B absorbed interstitially just under the Si-terminated CoSi2(111) surface, 2.0 B atoms/nm², most stable site 2.58 to 5.16 Å deep
functional: rev-vdW-DF2
B local vibrational mode (LVM) frequency, lowest of three, host frozen: 417 cm⁻¹
frequency ν of the second stiffest of the three localized B modes with the host held fixed: 429 cm⁻¹
B local vibrational mode (LVM) frequency, highest of three, host frozen: 699 cm⁻¹

interstitially dissolved B in the subsurface region of NiAl(110) terminated by Al and Ni, 1.4 B atoms/nm², most stable site 2.15 to 4.3 Å deep
functional: rev-vdW-DF2
remark: a whole plane shifted sideways, so it may depend on the slab's size
B local vibrational mode (LVM) frequency, lowest of three, host frozen: 380 cm⁻¹
frequency ν of the second stiffest of the three localized B modes with the host held fixed: 644 cm⁻¹
B local vibrational mode (LVM) frequency, highest of three, host frozen: 658 cm⁻¹

atomic B on the Si-terminated tetragonal MoSi2(112) surface, 1.2 B atoms/nm², most stable site
functional: rev-vdW-DF2
B local vibrational mode (LVM) frequency, lowest of three, host frozen: 345 cm⁻¹
frequency ν of the second stiffest of the three localized B modes with the host held fixed: 395 cm⁻¹
B local vibrational mode (LVM) frequency, highest of three, host frozen: 647 cm⁻¹

interstitial B atom just below the stepped (321) surface of molybdenum, 1.8 B atoms/nm², most stable site up to 2.15 Å deep
functional: rev-vdW-DF2
B local vibrational mode (LVM) frequency, lowest of three, host frozen: 578 cm⁻¹
frequency ν of the second stiffest of the three localized B modes with the host held fixed: 582 cm⁻¹
B local vibrational mode (LVM) frequency, highest of three, host frozen: 797 cm⁻¹

B penetration TS at Al3Ta(110) (Al-terminated), 1.4 B atoms/nm², between its most stable site on the surface and that up to 2.15 Å deep
functional: rev-vdW-DF2
remark: the saddle leads to a state with a displaced host atom
frozen-host vibration frequency of the boron atom for the softer of its two modes transverse to the path: 470 cm⁻¹
frequency ν of the stiffer of the two B vibrations perpendicular to the diffusion path, host held fixed: 552 cm⁻¹